First-principles data

NiSi₂ (P4/mmm, No. 123); r2SCAN; density of states within about 0.2 eV of the Fermi energy 0.349 states/eV per atom; average Fermi velocity 6.653 10⁵ m/s
Ca3GaO (Pm-3m), +1.6% biaxial strain in the (001) plane, other dimensions held; LDA (remark: doubtful); lowest optical phonon frequency at Γ (imaginary shown as negative) 101.7 cm⁻¹
Cd₃STe₂ (Imm2, No. 44); WC; theoretical minimum vertical band gap 0.392 eV
Ta₂ZrCN₂ (I4mm, No. 107); PBEsol; VRH shear modulus G 169.0 GPa; Young's modulus (Voigt–Reuss–Hill average) 425.6 GPa; C11 534.5 GPa; C12 311.0 GPa; C13 106.9 GPa; C33 555.2 GPa
Bi₃Cd₂Mg₂Cs (P4mm, No. 99); r2SCAN; density 6.309 g/cm^3; ⟨d_NN⟩ 3.086 Å; unit-cell parameter a 4.833 Å; c lattice constant 11.64 Å; mean distance between the Bi site and its first-shell neighbors 3.000 Å
Sn₃Ca₂O₈ (C2/m, No. 12), [010] axis strained uniaxially by +1%; rigid-ion Morse (force field); strain energy 0.809 meV per atom; uniaxial stress (tension positive) 1.860 GPa
In₂CdGeO₆ (R-3, No. 148); r2SCAN; density 6.969 g/cm^3; ⟨d_NN⟩ 1.987 Å; unit-cell parameter a 5.530 Å; c lattice constant 13.79 Å; average nearest-neighbor distance at the 6-coordinate Ge site 1.910 Å
ZnNiIrBa (R3m, No. 160); HSE06; volume per atom 21.9 Å3/atom
ZnMgGe₂As₄ (I-4, No. 82); MACE-MPA-0 (machine-learned potential); E_f -0.21 eV/atom
NbNaS₃ (R-3, No. 148); DD-RSH-CAM; theoretical bandgap energy 2.31 eV
GaRuSr₂ (R3m, No. 160), (0001) in-plane biaxial strain of -0.75%; r2SCAN+rVV10; volume per atom 32.1 Å3/atom
Cs2Li2ZrSe4 (C222); r2SCAN+D3(BJ)-ATM; electron effective mass m* 1.08 m0